transition-state theory on r2SCAN+rVV10 gives RuO4 adsorbed on a full inhibitor layer of butyl(dimethylamino)dimethylsilane (bound by SiMe2(nBu)(NMe2) + H* → SiC6H15* + C2H7N; 2.1 per nm²) on amorphous SiO2 with 4.1 OH/nm² (supercell area 1.45 nm², p_gas = 10 Pa) (remark: not checked against measurements; one patch of a glass that a learned potential made; the slab has a lower form; with estimated vibrations) a log10 θ_mol,eq (fractional, non-reactive) at 250 °C of -6.4.